Computed values

LuFrS2 (#194), (11-20) surface, 6.0 Å film; DFT-PBEsol; surface energy: 0.61 J/m^2
Pd2Pt7 (#162), (0001) surface, 13.5 Å film; EAM (force field); surface energy: 2.42 J/m^2
MoRbTeO6 (#149), (11-20) surface, 10.7 Å film; DFT-PBEsol; surface energy: 0.03 J/m^2
Sn3Pd2Sr3 (#12), (010) surface, 4.7 Å film; HSE12s (remark: doubtful: it includes the strain energy of another functional's geometry); surface energy: 0.90 J/m^2